post-perovskite NaCoF₃ by r2SCAN+U => magnetic moment 0.00 μB per atom
AgCuPO4 in Pbca by r2SCAN+U => magnetic moment 0.00 μB per atom
lanthanum manganese germanide (La₂MnGe₃) in #25 by r²SCAN => magnetic moment 0.58 μB per atom
K₂Ni(CO₃)₂·4H₂O in #14 by r2SCAN+U+rVV10 => magnetic moment 0.09 μB per atom